When BZO (space group I4/mcm) is calculated with HSE06, the calculated max. energy gap near E$_F$ is 4.684 eV and the calculated E$_{LUMO}$ − E$_{HOMO}$ is 4.684 eV. Experimentally, BaZrO3 (cubic perovskite, Pm-3m) has a band gap of 5.3 eV.